DFT results

At the r²SCAN level, the (120) surface plane of MnTi₂O₄ (Pnnm) (remark: may be polar) shows a surface energy of 1.37 J m-2.

At the derived from HSE06, and from the study of self-trapping (r²SCAN, with the carrier's self-interaction removed), with any spin-orbit correction level, YBiSc₂(BO₃)₄ (R-3) shows a computed bandgap with any SOC correction, minus the depth of the electron polaron level of 2.12 eV.

At the r²SCAN level, Ti₂CSe₂ (P-3m1) shows a bulk modulus B of 44 GPa.

According to the study of a defect (r²SCAN+rVV10, against HSE06's band edges), a Hᵢ center in AgBeGaTe₃ (Cm) has a defect formation energy at mid-gap under the most favorable growth conditions of 1.64 eV.

At the r²SCAN level, Tl₂GeO₃ (Cc) shows a formation energy per atom of -1.31 eV atom⁻¹.

According to r²SCAN, AgTeO₃ (P2₁/m) has an elastic shear modulus of 38 GPa and an E of 98 GPa.

At the r²SCAN+rVV10 level, SnGeAsTe (P4/mmm) shows a bulk modulus B of 62 GPa.

At the HSE level, cubic CdO2 (Pa-3) shows a formation energy per atom of -0.52 eV atom⁻¹.

According to r²SCAN+U, vanadium(II) phosphate (Pmna) (remark: the magnetic order is undecided) has a largest local moment of 2.20 μ_B, a saturation magnetic polarisation J_s of 0.00 T and an energy gain of the FM state over the most stable alternative spin configuration of -212 meV per magnetic atom.

According to r²SCAN+rVV10, the (101) surface of Ga2SiTe (I-42d) has a surface energy of 0.85 J m-2.

According to r²SCAN, rock-salt cadmium oxide has a net magnetization of 0.00 μB per atom.

According to QSGW with the vertex, orthorhombic silicon disulfide has a QP energy gap at the vertex-corrected QSGW level of 5.01 eV and a minimum direct band gap from QSGW with vertex corrections of 5.43 eV.

At the HSE level, TiGeF₆ (R3) shows a computed minimum direct band gap of 5.06 eV and a computed band gap including spin-orbit coupling of 5.01 eV.

According to r²SCAN, Ta5VN6 (P-6m2) has a formation energy per atom of -1.32 eV atom⁻¹.

According to r²SCAN, Pr₅Si₄ (P6/mmm) has an elastic shear modulus of 43 GPa and an E of 107 GPa.

According to r²SCAN+rVV10, Cs₂TlBiSe₃ (P2₁3) has a density ρ of 5.90 g/cm³, an energy relative to competing phases of 8 meV/atom and an atomization energy per atom of 3.01 eV atom⁻¹.